Relaxed structures from a DFT study of an ordered alloy with Mg on 1 of 16 Ge sites in Ge (Fd-3m); neutral Ge15Mg cell of symmetry F-43m, in shear on (111) along [11-2]

They can include metastable forms, forms that only their symmetry keeps from distorting, and reference structures, such as a clean host or a free molecule. Many lattices were held, and may come from another functional.

The crystal with its guest (Ge15Mg), relaxed in r2SCAN with the lattice free:
{"group": "R3m", "cell": {"a": 8.107, "c": 19.857}, "sites": [["Ge", "3a", 0, 0, 0.1284], ["Ge", "3a", 0, 0, 0.5], ["Ge", "3a", 0, 0, 0.625], ["Ge", "9b", 0.0001, 0.5001, 0.125], ["Ge", "9b", 0.002, 0.501, 0.9995], ["Ge", "9b", 0.1676, 0.3352, 0.8338], ["Ge", "9b", 0.1711, 0.3421, 0.9572], ["Mg", "3a", 0, 0, 0.0001]]}
